DFT results

ScVN2 (R-3m) by PBEsol → average volume per atom 9.6 Å³/atom